transition-state theory with Eckart tunneling on PBE0-D3(BJ)//ωB97X-D3(BJ) predicts that the gas-phase reaction Hf(MeCp)2(CH3)2 + HOSiH2OSiH2OH → Hf(OSiH2OSiH2OH)(MeCp)2(CH3) + CH4 (path: direct proton transfer from the second OH; second reactant: a molecular model of a pair of neighbouring silanols; surface modeled: silica) (remark: not checked against measurements) has a log10 of the rate constant in cm³ molecule⁻¹ s⁻¹ (100 °C, high-pressure limit) of -19.3, a log10 of the rate constant in cm³ molecule⁻¹ s⁻¹ (200 °C, high-pressure limit) of -19.1, a log10 of the rate constant in cm³ molecule⁻¹ s⁻¹ (300 °C, high-pressure limit) of -18.9 and a log10 of the rate constant in cm³ molecule⁻¹ s⁻¹ (400 °C, high-pressure limit) of -18.7.